[PBEsol on HSE06 geometries] IGZO [P2/m], defect pair of a F interstitial defect and a F interstitial defect (F_i–F_i), Ga and Zn ordered in rows, charge -1, spin 1/2, about Cs symmetry, nucleus: In with 6 O at 2.15 to 2.24 Å, 4.58 Å from the atom with the most spin, mean of 2 alike (remark: this charge is never the stable one): e²Qq/h of ¹¹⁵In = 161 MHz, Voronoi spin population of the atom = 0.002 electrons
[rev-vdW-DF2] phenol adsorbed on bare Mo(110), coverage 0.89 per nm², intact (remark: the same calculation in r2SCAN+rVV10 missed its lab check): adsorption energy (negative if bound) = -2.69 eV
[PBEsol] a 3-atom Au cluster on W(110), lowest form found, unreacted with the surface (remark: the same calculation in r2SCAN+rVV10 missed its lab check): energy gain per atom on clustering of isolated adatoms (positive if clustering is favourable) = 0.05 eV, E_(N−1) + E_1 − E_N (adsorbed clusters and isolated adatom) = 0.08 eV, excess energy per atom relative to the bulk metal = -0.44 eV, cohesive energy per atom of the adsorbed cluster, including its bonding to the surface, vs. free atoms (positive = bound) = 4.17 eV
[r2SCAN+rVV10] CO on dehydrated amorphous SiO2 with strained, exposed Si and 1.4 free OH/nm², coverage 0.69 per nm², intact (remark: one small patch, and a learned potential made the glass; the surface is metastable, as it has a lower form; at best metastable, as a reacted form is lower in r2SCAN+rVV10): Bader net charge on the adsorbed molecule or its fragments = 0.02 e, VL shift upon adsorption = 0.03 eV
[rev-vdW-DF2] SiH2Cl2 adsorbed on the Ni/Si-terminated NiSi(111) surface: chlorine–silicon bond length in the adsorbate = 2.06 Å, silicon–hydrogen bond length in the adsorbate = 1.48 Å
[r2SCAN+rVV10 on rescaled PBEsol geometries] Ru [P63/mmc], step along [-12-10] (that of faces tilted towards (0001)) on the (10-11) surface, unreconstructed, terrace ending in a close pair of planes, one layer high, from the vicinal (20-23) surface with terraces 10.8 Å wide, second lowest-energy edge termination in PBEsol, whose least coordinated atom is Ru with 7 neighbours (remark: this method missed its lab check; run without spin, though a magnetic state lies lower; depends on the convention for the terraces' area, here their perpendicular projection): ledge formation energy per edge repeat unit = 477 meV, formation energy per unit length of step edge = 176.6 meV/Å
[a collision-limit estimate on ωB97M(2)//PBE0-D3(BJ)] the gas-phase reaction HfCl3Br → HfCl3 + Br (remark: not checked against measurements): log10(k∞,max/s⁻¹) at 200 °C = -31.5, log10(k∞,max/s⁻¹) at 300 °C = -23.2, log10(k∞,max/s⁻¹) at 400 °C = -17.3
[ωB97X-D3(BJ)] gaseous SiH3(OEt)⁺, doublet, cation of: ethoxysilane: Hirshfeld charge of the silicon atom = 0.53 e, Hirshfeld charge per terminal H on the central Si atom = -0.01 e, partial charge of the coordinated ethoxy group in the Hirshfeld scheme = 0.53 e, Hirshfeld ρ_s(Si) = 0.03, Hirshfeld spin population per terminal H on the central Si = 0.02, spin population on the ethoxido ligand from Hirshfeld analysis = 0.93